DFT results

[optB88-vdW//r2SCAN+rVV10] Ru(0001) + (2×2)-O_hcp at θ = 1/4, reaction BuSH → SBu* + H* (by S-H scission, with the H going to the surface's O; BuSH = butanethiol), simulation cell cross-section 1.01 nm² (remark: not checked against measurements): reaction energy (from the separated reactants to the adsorbed products, with the surface annealed) = -1.95 eV
[optB88-vdW//r2SCAN+rVV10] clean (110) surface of tungsten, reaction [C2H6N]* + HfCpCl3 → Cl* + [C2H6N]Hf(C5H5)Cl2 (HfCpCl3 = trichloro(cyclopentadienyl)hafnium) at a full inhibitor layer of bis(dimethylamino)dimethylsilane (bound by SiMe2(NMe2)2 → SiC4H12N* + C2H6N*; 1.3 per nm²), simulation cell cross-section 1.48 nm² (remark: not checked against measurements; the separated products may be too high): reaction energy (from the separated reactants to the separated products) = -0.03 eV
[PBE0-D3(BJ) on r2SCAN+rVV10 geometries] non-crystalline AlN, reaction Al-N + HF → Al-F + H-N of one molecule with one Al-N bond, one Al–N bond (2.04 Å, chosen for a low saddle-point energy), Al under attack 4-fold coordinated by N, leaving N 4-fold by Al at 87°, 114° and 116° to the bond (remark: the same calculation in r2SCAN+rVV10 missed its lab check on reaction energies; a learned potential made the glass; the search is unsure in glasses with a metal; the molecule falls apart with no barrier): reaction energy (from the free gas and the empty glass, negative if favourable) = -1.77 eV
[RPBE//rev-vdW-DF2] SiH3SiH2* fragmentation step giving SiH3* + SiH2* on an Cu(111) slab (remark: not checked against measurements): reaction energy (each species adsorbed separately) = 0.03 eV
[r2SCAN+rVV10//rev-vdW-DF2] the reaction MoO2Br2* + SiH3* → MoO2Br* + SiH3Br* on Mo(110) (remark: this method puts whole depositions too far uphill): reaction energy (each species adsorbed separately) = 1.02 eV
[ωB97M-V//r2SCAN+rVV10] amorphous SiO2 film surface with an areal OH density of 4.1/nm², reaction pyrrole → NC4H4* + H* (by N-H scission, opening one of the surface's Si-O bonds), simulation cell cross-section 1.45 nm² (remark: not checked against measurements; one patch of a glass that a learned potential made; the slab has a lower form): reaction energy (from the separated reactants to the adsorbed products) = -0.04 eV
[rev-vdW-DF2//r2SCAN+rVV10] a-Si3N4 with 4.3 NH2/nm² and 4.3 NH/nm², reaction [C2H3O2]* + MoO2Br2 → Br* + [C2H3O2]MoO2Br at a full inhibitor layer of acetic acid (bound by AcOH + NH2* → C2H3O2* + NH3; 4.3 per nm²), simulation cell cross-section 1.16 nm² (remark: not checked against measurements; its edge-sharing tetrahedra may be unusually reactive; one patch of a glass that a learned potential made; the slab has a lower form): reaction energy (from the separated reactants to the adsorbed products) = 0.17 eV
[RPBE//rev-vdW-DF2] Rh(CH3)(CO)2* fragmentation step giving Rh(CO)2* + CH3* on an Rh(211) slab (remark: this method puts whole depositions too far uphill): reaction energy (each species adsorbed separately) = -0.39 eV
[RPBE//rev-vdW-DF2] surface reaction Al(CH3CH(CH2)CH3)2(ads) + TiF4(ads) → Al(CH3CH(CH2)CH3)2F(ads) + TiF3(ads) on Al-terminated Al3Ti(110) (remark: this method puts whole depositions too far uphill): reaction energy (each species adsorbed separately) = 0.62 eV
[r2SCAN+rVV10//rev-vdW-DF2] Ir(C2H5)F5(ads) → Ir(C2H4)F5(ads) + H(ads) on the Ir(111) surface (remark: this method puts whole depositions too far uphill): reaction energy (each species adsorbed separately) = -0.40 eV
[optB88-vdW//rev-vdW-DF2] surface step CoCl2* + H* → CoCl* + HCl* on the (0001) face of cobalt (remark: this method puts whole depositions too far uphill): reaction energy (each species adsorbed separately) = 1.82 eV
[optB88-vdW//rev-vdW-DF2] dissociation of adsorbed CH3CCHCCH2 into CH2CCHCCH2* and H* on Al-terminated RuAl(100) (remark: not checked against measurements): reaction energy (each species adsorbed separately) = 0.56 eV
[ωB97M-V//r2SCAN+rVV10] amorphous HfO2 with 6.7 OH per nm², reaction [C6H5S]* + HfCl4 → Cl* + [C6H5S]HfCl3 at a full inhibitor layer of benzenethiol (bound by PhSH + OH* → C6H5S* + H2O; 4.2 per nm²), less one molecule per cell,, 1.19 nm² cell (remark: not checked against measurements; in the adsorbed product the ligand only bridges to the surface; one patch of a glass that a learned potential made): reaction energy (from the separated reactants to the adsorbed products) = -0.99 eV
[optB88-vdW//r2SCAN+rVV10] dimerized Si(100)-(2×1) surface saturated with one H atom per dimer atom, reaction Si-H* + SiCl4 → Si-SiCl3* + HCl, simulation cell cross-section 1.18 nm² (remark: not checked against measurements; other bonds change too): reaction energy (from the separated reactants to the adsorbed products) = 0.08 eV, reaction energy (from the separated reactants to the separated products) = 0.31 eV, desorption energy of the gaseous product = 0.22 eV
[RPBE//rev-vdW-DF2] bond scission in Ti(CH3)Cl2* giving TiCl2* and CH3* on C49-TiSi2(021) terminated by Si atoms (lattice constants a < c < b) (remark: this method puts whole depositions too far uphill; the surface itself rearranges): reaction energy (each species adsorbed separately) = -0.91 eV
[RPBE//r2SCAN+rVV10] (111)-oriented TiN terminated by a full monolayer of NH instead of the next plane of nitrogen, reaction N-H* + MoCl5 → N-MoCl4* + HCl, simulation cell cross-section 0.93 nm² (remark: not checked against measurements): reaction energy (from the separated reactants to the adsorbed products) = 0.85 eV, reaction energy (from the separated reactants to the separated products) = 0.53 eV, reaction energy (from the separated reactants to the separated products, with the surface annealed) = -0.85 eV, desorption energy of the gaseous product = -0.32 eV
[r2SCAN+rVV10//rev-vdW-DF2] reaction TiF4* + Al* → TiF3* + AlF* on Al-terminated γ-TiAl(110) (remark: this method puts whole depositions too far uphill; the energy of spin polarization is rev-vdW-DF2's; the slab's lower magnetic state isn't used): reaction energy (each species adsorbed separately) = 0.05 eV